Calculated properties

rev-vdW-DF2 run on Sc_Si in MoSi₂(112) (tetragonal phase, Si termination, depth 4.4 Å) finished: perpendicular height of scandium measured from the outermost atoms of the clean surface = -4.11 angstrom, off-site relaxation distance of scandium = 0.24 angstrom, Sc–Mo NN distance = 2.65 angstrom, Sc–Si NN distance = 2.67 angstrom, net Bader charge of Sc = 1.28 e, Δr_max (host atoms) = 0.31 angstrom